La2Ti4O11 [C2/c] by r2SCAN → La-site V_zz -9.28 ×10²¹ V/m², asymmetry parameter of the electric field gradient at La 0.96, magnitude of e²qQ/h at the La site 46.2 MHz, highest La NQR frequency 8.93 MHz
Rb2SrPbCl6 [P21/c] by r²SCAN+rVV10 → electron effective mass along b 0.76 m0, conduction-band effective mass at 17° from the a axis 1.6 m0, electron effective mass m_e* at 17° from the (001) normal 3.3 m0
ScZrRuCu [P4mm] by r2SCAN → absorption cross section per unit volume of a small sphere in water from 400 to 700 nm 15 μm²/μm³, absorption cross section per unit volume of a small sphere in water from 700 to 1350 nm 5.6 μm²/μm³
Hf2Fe3Co [R-3m] by r2SCAN → magnetic moment at the Hf site -0.47 μ_B, magnetic moment at the Fe site 2.51 μ_B, magnetic moment at the Co site 1.67 μ_B
Rh3CuIn2 [P4/mmm] by r2SCAN → reflectance at 450 nm 52 %, reflectance at 550 nm 56 %, reflectance at 633 nm 56 %, reflectance at 650 nm 56 %
Fe4(PO4)3 [C2/c] by r²SCAN+U → nearest-neighbour P–O distance 1.50 Å, nearest-neighbour Fe–O distance 1.95 Å
Ti6CP2 [P-62m] by r2SCAN → bare conduction-electron plasma energy E_p 1.93 eV, minimum unscreened ħω_p over polarizations 1.77 eV, lowest plasmon energy 20.14 eV, plasmonic figure of merit −ε′/ε″ at 633 nm 0.11, solar energy absorption of an opaque layer 42 %, visible light transmittance of a 10 nm film 24 %
CoSbO2I [P21/m] by r²SCAN+U+rVV10 shifted to the HSE06 gap → n(0) 2.29, high-frequency relative permittivity 5.25, real part of the complex refractive index at 589 nm 2.43, birefringence Δn at long wavelengths 0.162, Δn at 589 nm 0.213, lowest photon energy with direct absorption coefficient α_dir ≥ 1 μm⁻¹ 2.90 eV
Ti3Mn4Ge4 [Immm] by r2SCAN → Ge 4p electron count per atom (filled states) 3.3, occupied Ge 4p band center relative to the Fermi level -3.58 eV
Ni3(O2)4 [R-3] by r²SCAN+U → magnetic moment 0.10 μ_B/atom
Cr2ZrO7 [Pnnm] by r²SCAN+U → magnetic moment 0.20 μ_B/atom
Sn2OBrF [Cmme] by r2SCAN → electron effective mass for density of states calculations 0.34 m0, effective density of states in the conduction band at 300 K 5e+18 cm^-3, energy separation to the next conduction band 0.42 eV, effective hole mass 1.1 m0, density of states effective mass of holes 2.5 m0, N_V (300 K) 1e+20 cm^-3
Cs2Ni3F8 [C2/m] by r²SCAN+U → T_CW 1.1 K
YFeAl2 [Cmcm] by r2SCAN → magnetic moment 0.53 μ_B/atom
Ti3Pd2Pt3 [Immm] by r2SCAN → interband ε_2 averaged over 800–2500 nm 26
Ba8Cr3N8 [C2/m] by r2SCAN → Pugh's ratio B/G 2.06, longitudinal speed of sound 3.90 km/s, transverse elastic wave velocity v_t 2.12 km/s, average elastic wave velocity v_m 2.36 km/s, Debye temperature 248 K, minimum lattice thermal conductivity κ_min 0.56 W/m·K